| compound | symmetry | case | functional | remark | result |
|---|---|---|---|---|---|
| Sn₂Ni₃Ag₂ | C2/m | +1.5% strain along [010], no Poisson relaxation | PET-OMat-S (machine-learned potential) | - | energy relative to the unstrained cell 1.415 meV/atom; uniaxial stress, positive in tension 1.736 GPa |
| Co₆TaTi | P4/mmm | under +1.12% shear between [110] and [001] | EAM (force field) | - | energy relative to the unstrained cell 0.484 meV/atom; shear stress 1.110 GPa |
| Mg₆S₃Te₂Se | P31m | +0.5% equibiaxial strain in (0001) | PET-OMAD-S (machine-learned potential) | - | energy relative to the unstrained cell 0.275 meV/atom; mean in-plane stress, positive in tension 0.333 GPa |
| ordered Hg₀.₅Zn₀.₅S | P3m1 | -1% equibiaxial strain in (10-10) | Stillinger-Weber (force field) | - | energy relative to the unstrained cell 1.847 meV/atom; mean in-plane stress, positive in tension -1.342 GPa |
| ordered Mo₀.₅W₀.₅S₂ | P-6m2 | -0.5% equibiaxial strain in (0001) | GFN1-xTB (tight binding) | doubtful: it relaxed to a cell whose proportions differ from the given one's by over 8% | energy relative to the unstrained cell 0.584 meV/atom; mean in-plane stress, positive in tension -1.091 GPa |
| CrLiCsO₄ | F-43m | +3% equibiaxial strain in (111) | AM05 | - | energy relative to the unstrained cell 6.095 meV/atom; mean in-plane stress, positive in tension 1.719 GPa |
| SnMgS₂ | - | freestanding sheet, uniaxial Δa/a0 = +2%, with a the shortest lattice vector | DFT (PBE) | - | energy relative to the unstrained cell 1.332 meV/atom; uniaxial stress, positive in tension 0.656 N/m |
| TaScLi₂S₄ | P2/m | -1.5% [010] uniaxial strain | PET-MAD-S 1.6 (machine-learned potential) | - | energy relative to the unstrained cell 1.734 meV/atom; uniaxial stress, positive in tension -2.161 GPa |
| NiPtGe | Pm | +2% [001] uniaxial strain | SevenNet-0 (machine-learned potential) | doubtful: it relaxed to a cell whose proportions differ from the given one's by over 8% | energy relative to the unstrained cell 0.710 meV/atom; uniaxial stress, positive in tension 0.809 GPa |
| InTiScC | P-6m2 | under +3.6% shear between [0001] and [11-20] | PET-OMat-S (machine-learned potential) | - | energy relative to the unstrained cell 3.531 meV/atom; shear stress 1.848 GPa |
| GaCuO₂ | Pna2₁ | -0.5% equibiaxial strain in (100) | DFT (PBEsol) | - | energy relative to the unstrained cell 0.352 meV/atom; mean in-plane stress, positive in tension -0.976 GPa |
| ordered Ge₀.₇₅Si₀.₂₅ | P3m1 | -1.5% [0001] uniaxial strain | DFT-LDA | - | energy relative to the unstrained cell 2.817 meV/atom; uniaxial stress, positive in tension -2.854 GPa |